Task: estimate the rev-vdW-DF2 result for *HCO → *CH + *O on Mo(110) predosed with oxygen to 10.7 atoms nm⁻² (A = 1.12 nm²) (remark: this method missed its lab check on clean surfaces' barriers; the layer has a lower arrangement that the search missed; the barrier may be far too high, as the path may not begin at the reactant's lowest pose).
Answer: Ea from the adsorbed reactant 1.25 eV, transition-state energy relative to the separately adsorbed products 2.64 eV and TS energy shift, covered minus clean surface, gas-referenced 1.40 eV

Task: estimate the rev-vdW-DF2 result for the dissociation of adsorbed Cp into adsorbed cyclo[CCHCHCHCH] and an adsorbed H atom on Ru(0001) (remark: this method missed its lab check).
Answer: Ea from the adsorbed reactant 0.89 eV